First-principles data

Crystal & Space group & System & Functional & Remark & Result & experiment \\
\hline
Sr2HfSnO6 & P4/mmm, no. 123 & - & revPBE & - & calculated lowest direct bandgap 2.783 eV & - \\
Al3As2Sb & Cm, no. 8 & +1% biaxial strain in the (001) plane & DFT-PBEsol & - & electron effective mass 0.34 m_0 & - \\
HfNbC2 & P4/mmm, no. 123 & - & DFT-r2SCAN & - & average DOS within approximately ±0.4 eV of the Fermi level 0.280 states/eV per atom & - \\
Mg4TiSiO8 & F-43m & - & SCAN & - & cell volume per atom 9.9 Å³ per atom & - \\
Sr2TiMnO6 & P4/mmm, no. 123 & - & DFT-PBEsol & - & mass per unit volume 5.515 g cm⁻³; mean nearest-neighbour (NN) spacing 2.058 Å; lattice parameter a 5.404 Å; unit-cell parameter c 3.856 Å; mean bond length between the Mn site and its 6 nearest neighbours 1.895 Å & - \\
RbLiFBr & R3m, no. 160 & - & DFT-PBEsol & - & calculated band gap Eg 4.11 eV & - \\
In5Ga3Te8 & C2 & +1.5% shear strain between [100] and [010] & DFT-r2SCAN & - & calculated band gap Eg 0.44 eV & - \\
Cu3In2GaO6 & P-3m1, no. 164 & - & MACE-MPA-0 (machine-learned potential) & - & elastic stiffness c44 23.13 GPa; Poisson's ratio νH in the Hill approximation 0.354; longitudinal acoustic velocity (polycrystalline average) 5.388 km s⁻¹; aggregate shear-wave velocity VS 2.560 km s⁻¹; Debye temperature ΘD from the average sound velocity 360.9 K & - \\
HfZr2TiO8 & P-42m, no. 111 & at 7.5 GPa & DFT-PBEsol & - & volume change -3.000 % & - \\
NbWS2Se2 & P3m1, no. 156 & +3% biaxial strain in the (0001) plane & PBE+D3(BJ) & - & out-of-plane strain normal to (0001) -0.856 % & - \\
Pd3Ru3GeSi2 & P-6, no. 174 & - & MACE-MPA-0 (machine-learned potential) & - & bulk modulus K 186 GPa & - \\
Fe2Sn & Cmmm, no. 65 & - & r2SCAN+rVV10 & - & average DOS within approximately ±0.4 eV of the Fermi level 0.769 states/eV per atom; largest atomic spin magnetic moment 2.372 μ_B & - \\
InGaAlP3 & Cc, no. 9 & - & DFT-r2SCAN & - & calculated band gap Eg 1.98 eV & - \\
ScInN2 & P4/mmm, no. 123 & -1.5% uniaxial strain along [100] & DFT-PBEsol & - & lowest optical phonon frequency at Γ (imaginary shown as negative) 151.7 cm-1 & - \\
cubic lanthanum aluminum oxide & Pm-3m, no. 221 & - & DFT (LDA) & - & energy difference ΔE with respect to the I4/mcm phase 3.35 meV/atom & - \\
Sr3Si2Sb4 & C2/c & - & SevenNet-l3i5 (machine-learned potential) & without LO-TO splitting & highest optical phonon frequency at Γ 402 cm-1 & - \\
WMo3O12 & Pm & - & r2SCAN+rVV10 & doubtful: it includes the strain energy of another functional's geometry & ΔHf -2.15 eV per atom & - \\
SnGeN2 & P-6m2 & - & DFT (LDA) & - & ΔHf 0.48 eV per atom & - \\
MgZn5O6 & R3 & - & rigid-ion Morse (force field) & without LO-TO splitting & highest optical phonon frequency at Γ 653 cm-1 & - \\
spinel manganese dioxide & - & -0.75% biaxial strain in the (001) plane & DFT-PBEsol & - & mass per unit volume 4.514 g cm⁻³; mean nearest-neighbour (NN) spacing 1.895 Å; d_min(Mn–first shell) 1.895 Å; largest Mn–ligand distance in the first coordination shell 1.902 Å; out-of-plane strain normal to (001) 0.677 % & unstrained MnO2 (phase not stated): density 4.83 g/cm³ (293 K) \\
SrMgOS & R3m, no. 160 & at 4 GPa & DFT-PBE & - & cell volume per atom 17.1 Å³ per atom & - \\
ZrTiO4 & Cmmm & +1.5% shear strain between [100] and [010] & rigid-ion Morse (force field) & - & lowest optical phonon frequency at Γ (imaginary shown as negative) 179.4 cm-1 & - \\
WVC2 & Pmm2, no. 25 & -1.5% biaxial strain in the (100) plane & PET-MAD-S 1.6 (machine-learned potential) & - & elastic strain energy 9.321 meV/atom; ⟨σ∥⟩ (tension positive) -10.18 GPa & - \\
orthorhombic PtSi & Pnma & +2.4% biaxial strain in the (001) plane & revPBE & - & average DOS within approximately ±0.2 eV of the Fermi level 0.242 states/eV per atom & - \\